Calculated properties

Crystal  Space group  experimental value  Method  Remark  Result
CuPd2F6  P4_2/mnm  -  r2SCAN meta-GGA  the magnetic order is undecided  maximum atomic magnetic moment μ_max 1.36 μB; magnetization 0.00 T
PrNi4Cd  F-43m  -  r2SCAN meta-GGA  4f moments left out  maximum atomic magnetic moment μ_max 0.26 μB; magnetization 0.11 T; magnitude of the spin polarization at the Fermi level 44 %; energy change from FM to the most stable non-FM ordering 9 meV per magnetic atom
Fe6Si2P  P-62m  -  r2SCAN meta-GGA  -  maximum atomic magnetic moment μ_max 2.46 μB; magnetization 1.38 T; magnitude of the spin polarization at the Fermi level 63 %
RbMn2AsTe  I4mm  -  r2SCAN meta-GGA  -  maximum atomic magnetic moment μ_max 4.07 μB; magnetization 0.00 T; energy change from FM to the most stable non-FM ordering -361 meV per magnetic atom
SrRuSiO5  C2/c  -  r2SCAN meta-GGA  -  maximum atomic magnetic moment μ_max 0.80 μB; magnetization 0.00 T; energy change from FM to the most stable non-FM ordering -155.5 meV per magnetic atom
Sc2ZnIn  Fm-3m  -  r2SCAN meta-GGA  the magnetic order is undecided  maximum atomic magnetic moment μ_max 0.05 μB; magnetization 0.02 T; magnitude of the spin polarization at the Fermi level 1 %; energy change from FM to the most stable non-FM ordering 0.0 meV per magnetic atom
CrMoCl6  Fdd2  -  HSE06+D3  -  maximum atomic magnetic moment μ_max 2.80 μB; magnetization 0.38 T; energy change from FM to the most stable non-FM ordering 1 meV per magnetic atom
2H-TaTe2  P63/mmc  -  r2SCAN+rVV10  -  maximum atomic magnetic moment μ_max 0.40 μB; magnitude of the spin polarization at the Fermi level 16 %
Li2CaBi  Fm-3m  -  r2SCAN meta-GGA  the magnetic order is undecided  maximum atomic magnetic moment μ_max 0.22 μB; magnetization 0.12 T; magnitude of the spin polarization at the Fermi level 70 %; energy change from FM to the most stable non-FM ordering 11 meV per magnetic atom
Ag3Hg(PO4)2  C2/m  -  r2SCAN meta-GGA  the magnetic order is undecided  maximum atomic magnetic moment μ_max 0.17 μB; magnetization 0.07 T; magnitude of the spin polarization at the Fermi level 88 %; energy change from FM to the most stable non-FM ordering 5.9 meV per magnetic atom
V3O7  P6_3/m  -  r2SCAN meta-GGA  -  maximum atomic magnetic moment μ_max 0.27 μB; magnetization 0.08 T; magnitude of the spin polarization at the Fermi level 100 %; energy change from FM to the most stable non-FM ordering 0.0 meV per magnetic atom
K2CrI4  I4/mmm  -  r2SCAN meta-GGA  -  maximum atomic magnetic moment μ_max 3.70 μB; magnetization 0.00 T; energy change from FM to the most stable non-FM ordering -2 meV per magnetic atom
NiVF8  Pc  -  r2SCAN+U  the magnetic order is undecided  maximum atomic magnetic moment μ_max 0.96 μB; magnetization 0.09 T; energy change from FM to the most stable non-FM ordering 0.0 meV per magnetic atom
Rb6Fe2Ge5As7  R3m  -  GGA-PBEsol  -  maximum atomic magnetic moment μ_max 1.85 μB; magnetization 0.00 T; magnitude of the spin polarization at the Fermi level 1 %; energy change from FM to the most stable non-FM ordering -44 meV per magnetic atom
EuRe4B4  P4_2/n  -  GGA-PBE  -  maximum atomic magnetic moment μ_max 6.52 μB; magnetization 0.00 T; magnitude of the spin polarization at the Fermi level 0.0 %; energy change from FM to the most stable non-FM ordering -1 meV per magnetic atom
CrH2  Pnnm  -  r2SCAN meta-GGA  -  maximum atomic magnetic moment μ_max 2.28 μB; magnetization 0.00 T; magnitude of the spin polarization at the Fermi level 0.0 %; energy change from FM to the most stable non-FM ordering -74 meV per magnetic atom
Mn2Ir2Al  I4/mmm  -  r2SCAN meta-GGA  -  maximum atomic magnetic moment μ_max 3.82 μB; magnetization 0.00 T; magnitude of the spin polarization at the Fermi level 0.0 %; energy change from FM to the most stable non-FM ordering -346.3 meV per magnetic atom
cubic perovskite RbVF3  -  -  HSE06 hybrid DFT  -  maximum atomic magnetic moment μ_max 2.29 μB; magnetization 0.00 T; energy change from FM to the most stable non-FM ordering -30 meV per magnetic atom
AgSbF9  P1  -  r2SCAN+rVV10  -  maximum atomic magnetic moment μ_max 0.53 μB; magnetization 0.00 T; energy change from FM to the most stable non-FM ordering -1 meV per magnetic atom
CaCu3Sn4O12  Im-3  -  r2SCAN meta-GGA  -  maximum atomic magnetic moment μ_max 0.67 μB; magnetization 0.16 T; energy change from FM to the most stable non-FM ordering 1 meV per magnetic atom
VMnNi2Sb2  P-4m2  -  r2SCAN+rVV10  -  maximum atomic magnetic moment μ_max 3.94 μB; magnetization 0.70 T; magnitude of the spin polarization at the Fermi level 100 %; energy change from FM to the most stable non-FM ordering 83 meV per magnetic atom
Mn2UO6  P312  -  r2SCAN+U  -  maximum atomic magnetic moment μ_max 4.28 μB; magnetization 0.22 T; energy change from FM to the most stable non-FM ordering -11 meV per magnetic atom
KNi3TlS2  R-3m  -  r2SCAN+rVV10  -  maximum atomic magnetic moment μ_max 0.39 μB; magnetization 0.00 T; magnitude of the spin polarization at the Fermi level 39 %; energy change from FM to the most stable non-FM ordering -14.4 meV per magnetic atom
hexagonal PuH3  P6_3/mmc  -  r2SCAN meta-GGA  -  maximum atomic magnetic moment μ_max 4.13 μB; magnetization 0.00 T; energy change from FM to the most stable non-FM ordering -46 meV per magnetic atom
K2NiVCl6  P2_1/c  -  r2SCAN meta-GGA  -  maximum atomic magnetic moment μ_max 2.37 μB; magnetization 0.05 T; energy change from FM to the most stable non-FM ordering -27 meV per magnetic atom
Gd2Lu3Pb3  P6_3/mcm  -  r2SCAN meta-GGA  -  maximum atomic magnetic moment μ_max 7.35 μB; magnetization 0.00 T; magnitude of the spin polarization at the Fermi level 0.0 %; energy change from FM to the most stable non-FM ordering -3 meV per magnetic atom
CrMn3N  P4/mmm  -  GGA-PBE  -  maximum atomic magnetic moment μ_max 3.08 μB; magnetization 0.14 T; magnitude of the spin polarization at the Fermi level 60 %
Cu2ZnTcO6  P-1  -  r2SCAN meta-GGA  -  maximum atomic magnetic moment μ_max 0.66 μB; magnetization 0.00 T; energy change from FM to the most stable non-FM ordering -5 meV per magnetic atom
KMnCrF6  F-43m  -  r2SCAN+U  -  maximum atomic magnetic moment μ_max 4.23 μB; magnetization 0.72 T; energy change from FM to the most stable non-FM ordering 9 meV per magnetic atom
La2CrO2Br4  P-1  -  r2SCAN+U  -  maximum atomic magnetic moment μ_max 3.03 μB; magnetization 0.00 T; energy change from FM to the most stable non-FM ordering -3 meV per magnetic atom
K2LiFe3Se4  C2/m  -  r2SCAN meta-GGA  -  maximum atomic magnetic moment μ_max 3.20 μB; magnetization 0.00 T; energy change from FM to the most stable non-FM ordering -46 meV per magnetic atom
Co3O4  I-4  Co3O4 (spinel, Fd-3m): ordered moment = 3.4 μB (for Co, neutron diffraction)  r2SCAN+U+rVV10  -  maximum atomic magnetic moment μ_max 2.75 μB; magnetization 0.38 T; energy change from FM to the most stable non-FM ordering -180 meV per magnetic atom